Computed values

crystal & symmetry & case & theory & remark & result \\
\hline
Pd2SnSe3 & P-3 & neutral He interstitial, 36-atom cell & WC & - & density of states within about 0.4 eV of the Fermi level 0.486 states/eV per atom \\
Y$_{2}$GaSnGe (yttrium gallium tin germanide) & P2$_{1}$/m & $\mathrm{Li_{Ga}}$ defect, substituted fraction x = 1/6 & r²SCAN & - & density of states within about 0.4 eV of the Fermi level 0.493 states/eV per atom \\
intermetallic IrRhCoAl$_{3}$ & Pmm2 & - & N12 & - & density of states within about 0.4 eV of the Fermi level 0.388 states/eV per atom; largest spin moment on one atom 0.000 μB \\
Nb & Im-3m & - & optPBE-vdW & - & density of states within about 0.4 eV of the Fermi level 1.469 states/eV per atom \\
intermetallic MgTa$_{4}$Rh$_{5}$ & P4/mmm & - & r²SCAN & - & density of states within about 0.4 eV of the Fermi level 0.744 states/eV per atom \\
Ba$_{2}$Au$_{3}$Sn$_{4}$As (barium gold tin arsenide) & P-4m2 & $\mathrm{Au_{i}}$ (q = 0) defect, 30-site supercell & GGA-PBEsol & - & density of states within about 0.4 eV of the Fermi level 0.349 states/eV per atom \\
Cr & Pm-3n & $\mathrm{Pb_{Cr}}$ defect (14-fold site), substituted fraction x = 1/32 & GGA-PBEsol & - & density of states within about 0.4 eV of the Fermi level 0.886 states/eV per atom \\
intermetallic Sr$_{4}$Pd$_{2}$Au & R-3m & - & GGA-PBEsol & - & density of states within about 0.4 eV of the Fermi level 0.558 states/eV per atom \\
Ta$_{3}$NbV$_{6}$Si$_{6}$ (tantalum niobium vanadium silicide) & Amm2 & - & BEEF-vdW & - & density of states within about 0.4 eV of the Fermi level 0.683 states/eV per atom \\
W$_{3}$NbS$_{2}$Se$_{6}$ & Imm2 & - & optB88-vdW & - & density of states within about 0.4 eV of the Fermi level 0.352 states/eV per atom \\
Ti$_{3}$C$_{2}$Si & P6$_{3}$/mmc & $\mathrm{Li_{Ti}}$ defect (6-fold site), 5.56% Li substitution & r²SCAN & - & density of states within about 0.4 eV of the Fermi level 0.299 states/eV per atom \\
SrCo$_{3}$B$_{2}$ (strontium cobalt boride) & P6/mmm & $\mathrm{V_{Sr}}$ (q = 0) defect, 36-site supercell & GGA-PBEsol & - & density of states within about 0.4 eV of the Fermi level 0.630 states/eV per atom \\
intermetallic Fe$_{2}$W & P6$_{3}$/mmc & - & LDA (VWN) & - & density of states within about 0.4 eV of the Fermi level 1.251 states/eV per atom; spin polarisation near the Fermi level 5.33 %; largest spin moment on one atom 0.840 μB \\
intermetallic Ag$_{5}$In$_{2}$Sn & Pmmm & $\mathrm{Zn_{In}}$ defect, 25% Zn substitution & r²SCAN & - & density of states within about 0.4 eV of the Fermi level 0.292 states/eV per atom \\
intermetallic Ta$_{7}$Mo & Pmmm & $\mathrm{V_{Ta}}$ (q = 0) defect (site 4 of 5), 32-site supercell & HSE & - & density of states within about 0.4 eV of the Fermi level 0.921 states/eV per atom \\
Hf$_{4}$Nb$_{2}$TiC$_{7}$ (hafnium niobium titanium carbide) & Imm2 & $\mathrm{Ge_{C}}$ defect (site 3 of 7), substituted fraction x = 1/14 & r²SCAN & - & density of states within about 0.4 eV of the Fermi level 0.251 states/eV per atom \\
L10 MnPt & - & $\mathrm{Ni_{Mn}}$ defect, substituted fraction x = 1/16 & r²SCAN & - & density of states within about 0.4 eV of the Fermi level 0.383 states/eV per atom; spin polarisation near the Fermi level 8.33 %; net spin moment of the cell 3.338 μB; largest spin moment on one atom 4.105 μB \\
intermetallic In$_{9}$Sn$_{2}$Bi & P4/mmm & $\mathrm{C_{i}}$ (q = 0) defect, 24-site supercell & r²SCAN & doubtful: the cells may differ in a second way, such as a distortion that only some of them made, so their differences needn't come from the stated change & density of states within about 0.4 eV of the Fermi level 0.449 states/eV per atom \\
Ta$_{4}$Cr$_{3}$C$_{7}$ (tantalum chromium carbide) & R3 & - & GGA-PBEsol & - & density of states within about 0.4 eV of the Fermi level 0.512 states/eV per atom; spin polarisation near the Fermi level 25.40 %; largest spin moment on one atom 1.503 μB \\
intermetallic YRh$_{2}$Sn & I4/mmm & $\mathrm{In_{Sn}}$ defect, substituted fraction x = 1/8 & r2SCAN+SOC & - & density of states within about 0.4 eV of the Fermi level 0.402 states/eV per atom \\
Ta$_{2}$Nb$_{3}$VN$_{6}$ (tantalum niobium vanadium nitride) & P-6m2 & $\mathrm{W_{Nb}}$ defect (site 2 of 2), substituted fraction x = 1/12 & HSE & - & density of states within about 0.4 eV of the Fermi level 0.142 states/eV per atom \\
Sc$_{2}$Ir$_{3}$Rh$_{3}$B$_{4}$ (scandium iridium rhodium boride) & P2/m & $\mathrm{Au_{Rh}}$ defect (site 1 of 3), substituted fraction x = 1/6 & AM05 & - & density of states within about 0.4 eV of the Fermi level 0.405 states/eV per atom \\
intermetallic AgAl$_{7}$ & P4/mmm & - & DFT-LDA & doubtful & density of states within about 0.4 eV of the Fermi level 0.364 states/eV per atom \\
intermetallic MnFeCo$_{3}$Ni$_{3}$ & Pmmm & - & r2SCAN+rVV10 & - & density of states within about 0.4 eV of the Fermi level 0.690 states/eV per atom; spin polarisation near the Fermi level -55.12 %; largest spin moment on one atom 3.522 μB \\
NbNi$_{2}$Si$_{2}$ (niobium nickel silicide) & I4/mmm & $\mathrm{Co_{Ni}}$ defect, substituted fraction x = 1/10 & TM & - & density of states within about 0.4 eV of the Fermi level 0.538 states/eV per atom; spin polarisation near the Fermi level -6.39 %; net spin moment of the cell 1.776 μB; largest spin moment on one atom 0.786 μB \\
intermetallic Fe$_{6}$CoPd & R-3m & $\mathrm{Ru_{Fe}}$ defect (next to 1 Co, 10 Fe and 3 Pd), substituted fraction x = 1/24 & r²SCAN & - & density of states within about 0.4 eV of the Fermi level 0.551 states/eV per atom; spin polarisation near the Fermi level -48.24 %; net spin moment of the cell 75.07 μB; largest spin moment on one atom 3.100 μB \\
W$_{3}$TaS$_{5}$Te$_{3}$ & Pm & - & BEEF-vdW & - & density of states within about 0.4 eV of the Fermi level 0.388 states/eV per atom \\
Zr$_{2}$WMoC$_{4}$ (zirconium tungsten molybdenum carbide) & P2/m & $\mathrm{V_{C}}$ (q = 0) defect (next to 1 Mo, 2 W and 3 Zr), 32-site supercell & r²SCAN & - & density of states within about 0.4 eV of the Fermi level 0.307 states/eV per atom \\
Ca8BiSb5 & I-4 & Al substituting for Sb (site 1 of 2), 1 in 10 & AM05 & - & density of states within about 0.4 eV of the Fermi level 0.406 states/eV per atom \\
Ta$_{3}$Ti$_{2}$V$_{2}$C$_{7}$ (tantalum titanium vanadium carbide) & R-3m & $\mathrm{Ge_{C}}$ defect (next to 3 Ta and 3 Ti), 4.76% Ge substitution & r2SCAN+D3(BJ) & - & density of states within about 0.4 eV of the Fermi level 0.344 states/eV per atom \\
C11b AlCr$_{2}$ & I4/mmm & - & HISS & - & density of states within about 0.4 eV of the Fermi level 0.400 states/eV per atom \\
WMo$_{4}$NbCN$_{5}$ & Pm & - & r²SCAN & - & density of states within about 0.4 eV of the Fermi level 0.424 states/eV per atom; energy of mixing from NbW5CN5 and NbMo5CN5 in the Pm structure -11.54 meV/atom \\